Q: What does DFT-r2SCAN give for tetragonal iron monosilicide (FeSi) in P4/mmm, #123 (remark: the magnetic order is undecided)?
A: The magnetic moment per atom is 0.00 μB/atom.
As measured, FeSi (phase not stated) has a saturation moment per atom of 0.1 μB (5 K, disordered alloy, per Fe atom, magnetisation measurements).

Task: estimate the r²SCAN+D4 result for rhombohedral Bi2 S3 Sb2 in R-3m, #166.
Answer: enthalpy of formation -0.29 eV atom⁻¹